First-principles data

Si2H6 adsorbed on Si-CH3-terminated a-SiO2 (4.1 Si-CH3 nm⁻²), associative (non-dissociative) adsorption at 0.69 nm⁻² | r²SCAN+rVV10 (remark: one small patch, and a learned potential made the glass) | substrate deformation energy E_def,sub: 0.00 eV | distortion energy of the adsorbate, E_dist,ads: 0.01 eV | adsorbate-surface interaction energy relative to the deformed fragments: -0.42 eV | change in nonlocal dispersion energy on adsorption: -0.29 eV